First-principles data

DFT-PBEsol gives La$_2$LiO$_3$H (Immm) a formation energy of -2.63 eV/atom.

DFT-r2SCAN predicts that PtY$_2$ (Pnma) has a formation energy of -1.02 eV/atom.

vdW-DF3-opt1 gives Ga$_4$InPAs$_4$ (R3m) (remark: doubtful: it includes the strain energy of another functional's geometry) a formation energy of -0.27 eV/atom.

DFT-PBEsol gives HgAg$_2$SeI$_2$ (Cmc2$_1$) a formation energy of -0.30 eV/atom.

DFT-PBEsol gives CrKSeTe (R3m) a formation energy of -0.63 eV/atom.

PET-OMat-S (machine-learned potential) gives ZnAu$_3$Y$_3$Mg$_2$ (Amm2) a formation energy of -0.71 eV/atom.

DFT (LDA) predicts that CaInO2Cl (C2/m) (remark: doubtful: it includes the strain energy of another functional's geometry) has a formation energy of -2.33 eV/atom.

DFT-r2SCAN gives AlAu$_3$Mn$_2$ (P4mm) a formation energy of -0.32 eV/atom.